Calculated properties

Compound & Symmetry & System & Functional & Remark & Result \\
\hline
MnCuZn₂ & P4/mmm, no. 123 & - & DFT-LDA & - & average DOS within approximately ±0.2 eV of the Fermi level 0.507 states/eV per atom; average Fermi velocity 5.113 10⁵ m/s; spin polarization ratio near the Fermi energy -34.56 %; largest local spin magnetic moment μ_spin 2.798 μ_B \\
(112̄0) WP surface & P6̄m2, no. 187 & 9.6 Å film & DFT (PBE) & - & average DOS within approximately ±0.2 eV of the Fermi level 0.728 states/eV per atom \\
(112̄0) VNbN₂ surface & P3m1, no. 156 & 6.2 Å film & DFT (PBEsol) & doubtful & average DOS within approximately ±0.2 eV of the Fermi level 0.402 states/eV per atom \\
(001) ScGe surface & Cmcm, no. 63 & 11.2 Å film & DFT (PBEsol) & - & average DOS within approximately ±0.2 eV of the Fermi level 0.547 states/eV per atom \\
TiVSi2 & Cmmm & (010) surface, 4.2 Å film & DFT (PBEsol) & - & average DOS within approximately ±0.2 eV of the Fermi level 0.822 states/eV per atom \\
CoNiAl₂ & P4/mmm, no. 123 & - & DFT-LDA & - & average DOS within approximately ±0.2 eV of the Fermi level 0.596 states/eV per atom \\
(0001) CrSi2-type TaGe₂ surface & - & 9.0 Å film & DFT (PBE) & - & average DOS within approximately ±0.2 eV of the Fermi level 0.819 states/eV per atom \\
ZrCuSiAs & P4/nmm, no. 129 & - & RPBE & - & average DOS within approximately ±0.2 eV of the Fermi level 0.177 states/eV per atom \\